Calculations on a freestanding Hf0.5Zr0.5O2 membrane with (011) faces and 8 cation layers, derived from the monoclinic P21/c polymorph (Hf/Zr/Hf/Zr plane sequence, bare faces) with r2SCAN+rVV10 (remark: the same calculation in HSE06 missed its lab check; the k-mesh can miss a band edge) yield an ionization energy from the bulk VBM averaged over both surfaces of 6.31 eV.
With r2SCAN+rVV10, we obtain for a slab model of the orthorhombic Pca21 HfO2 (100) surface (free-standing, 6 cation layers) (polar axis along c, 2 O replaced by NH on each surface per 25 Å² cell) (remark: the same calculation in HSE06 missed its lab check; sensitive to the arrangement of H; the k-mesh can miss a band edge) an ionization energy from the bulk VBM averaged over both surfaces of 5.91 eV.
With r2SCAN+rVV10, we obtain for a free-standing (010) film of 6 cation layers cut from polar orthorhombic (Pca21) ZrO2 (polar axis c, at +3% biaxial strain, bare) (remark: the same calculation in HSE06 missed its lab check; it may have no barrier to the lower form; only metastable; the k-mesh can miss a band edge) an ionization energy from the bulk VBM averaged over both surfaces of 7.87 eV.